Computed values

Task: estimate the SCAN+rVV10 result for zirconium pentatelluride in Cmcm (+0.75% shear strain between [001] and [010]).
Answer: energy relative to the unstrained structure 0.013 meV/atom and shear stress τ 0.012 GPa

Q: What does EAM (force field) give for Au3Cu2 in P-3m1 (+1.2% uniaxial strain along [11-20])?
A: The energy relative to the unstrained structure is 0.015 meV/atom and the longitudinal stress in uniaxial tension (+) or compression (−) is 0.108 GPa.

Task: estimate the SevenNet-0 (machine-learned potential) result for Pt3In in I4/mmm (+2.4% uniaxial strain along [110], other dimensions held) (remark: doubtful: it relaxed to a cell whose proportions differ from the given one's by over 8%).
Answer: energy relative to the unstrained structure 7.672 meV/atom and longitudinal stress in uniaxial tension (+) or compression (−) 5.790 GPa

Q: What does Tersoff (force field) give for 87R-SiC in R3m (+1.2% biaxial strain in the (11-20) plane)?
A: The energy relative to the unstrained structure is 5.089 meV/atom and the average in-plane normal stress (+ tensile, − compressive) is 6.591 GPa.

Task: estimate the DFT-PBEsol result for PbTi3O7 in P21/m (-3% uniaxial strain along [010]).
Answer: energy relative to the unstrained structure 7.584 meV/atom and longitudinal stress in uniaxial tension (+) or compression (−) -6.522 GPa

Task: estimate the r²SCAN+rVV10 result for VTe2 in P63mc (+0.75% biaxial strain in the (0001) plane) (remark: doubtful).
Answer: energy relative to the unstrained structure 0.551 meV/atom and average in-plane normal stress (+ tensile, − compressive) 0.341 GPa

Q: What does rev-vdW-DF2 give for HgGaCl4 in P-1 (+2.4% uniaxial strain along [100])?
A: The energy relative to the unstrained structure is 0.523 meV/atom and the longitudinal stress in uniaxial tension (+) or compression (−) is 0.378 GPa.

Q: What does DFT-r2SCAN give for AgPtB in P-3m1 (-1% uniaxial strain along [11-20]) (remark: doubtful)?
A: The energy relative to the unstrained structure is -1.933 meV/atom.

Task: estimate the MACE-MPA-0 (machine-learned potential) result for Ir3Pt2Al5 in P4/mmm (-1% biaxial strain in the (001) plane).
Answer: energy relative to the unstrained structure 1.762 meV/atom and average in-plane normal stress (+ tensile, − compressive) -2.089 GPa

Q: What does SevenNet-0 (machine-learned potential) give for L12 Pt3Al (+0.8% biaxial strain in the (110) plane)?
A: The energy relative to the unstrained structure is 1.440 meV/atom and the average in-plane normal stress (+ tensile, − compressive) is 1.924 GPa.

Task: estimate the DFT-r2SCAN result for 4H-zinc sulfide (-1% uniaxial strain along [1-100]).
Answer: energy relative to the unstrained structure 0.541 meV/atom and longitudinal stress in uniaxial tension (+) or compression (−) -0.913 GPa

Task: estimate the DFT-r2SCAN result for barium magnesium fluoride in Cmcm (+2% uniaxial strain along [010]).
Answer: energy relative to the unstrained structure 0.852 meV/atom and longitudinal stress in uniaxial tension (+) or compression (−) 1.484 GPa

Q: What does MACE-MPA-0 (machine-learned potential) give for Pt5InGe in P4/mmm (+1.5% biaxial strain in the (001) plane)?
A: The energy relative to the unstrained structure is 4.835 meV/atom and the average in-plane normal stress (+ tensile, − compressive) is 2.990 GPa.

Task: estimate the MACE-MPA-0 (machine-learned potential) result for Ag6SnSO8 in I41/amd (-1% biaxial strain in the (110) plane).
Answer: energy relative to the unstrained structure 0.756 meV/atom and average in-plane normal stress (+ tensile, − compressive) -0.794 GPa

Q: What does DFT-PBEsol give for K5AgO2Se in P4/mmm (+2% uniaxial strain along [001])?
A: The energy relative to the unstrained structure is 1.682 meV/atom and the longitudinal stress in uniaxial tension (+) or compression (−) is 0.953 GPa.

Q: What does AM05 give for Ba2ZnF6 in I4/mmm (-3% biaxial strain in the (110) plane, other dimensions held)?
A: The energy relative to the unstrained structure is 14.23 meV/atom and the average in-plane normal stress (+ tensile, − compressive) is -5.524 GPa.

Q: What does DFT-r2SCAN give for In5AlP5Sb in P3m1 (+2% uniaxial strain along [1-100])?
A: The energy relative to the unstrained structure is 2.469 meV/atom and the longitudinal stress in uniaxial tension (+) or compression (−) is 1.661 GPa.

Task: estimate the PET-OMat-S (machine-learned potential) result for IrCuZnGa in I-4m2 (+2.4% biaxial strain in the (001) plane, other dimensions held).
Answer: energy relative to the unstrained structure 15.36 meV/atom and average in-plane normal stress (+ tensile, − compressive) 6.882 GPa

Q: What does SevenNet-l3i5+D3(BJ) (machine-learned potential) give for Cd4Mg3S2Se5 in R3m (+2.4% biaxial strain in the (11-20) plane)?
A: The energy relative to the unstrained structure is 8.722 meV/atom and the average in-plane normal stress (+ tensile, − compressive) is 2.722 GPa.

Task: estimate the DFT-PBEsol result for Y7Ni2TeSe in Imm2 (-0.5% uniaxial strain along [001]).
Answer: energy relative to the unstrained structure 0.115 meV/atom and longitudinal stress in uniaxial tension (+) or compression (−) -0.347 GPa

Task: estimate the DFT-PBEsol result for Sr2TaNO3 in Immm (+1.5% biaxial strain in the (001) plane).
Answer: energy relative to the unstrained structure 5.981 meV/atom and average in-plane normal stress (+ tensile, − compressive) 4.539 GPa

Q: What does rev-vdW-DF2 give for W2Mo2SeTe7 in Cm (-1% biaxial strain in the (100) plane)?
A: The energy relative to the unstrained structure is 2.590 meV/atom and the average in-plane normal stress (+ tensile, − compressive) is -1.637 GPa.

Q: What does DFT-r2SCAN give for AlMo5 in Cmmm (+1.5% biaxial strain in the (010) plane, other dimensions held) (remark: doubtful)?
A: The energy relative to the unstrained structure is 10.93 meV/atom.

Task: estimate the MACE-MPA-0 (machine-learned potential) result for CoPt3 in Pm-3m (-1.5% uniaxial strain along [110]).
Answer: energy relative to the unstrained structure 3.025 meV/atom and longitudinal stress in uniaxial tension (+) or compression (−) -4.554 GPa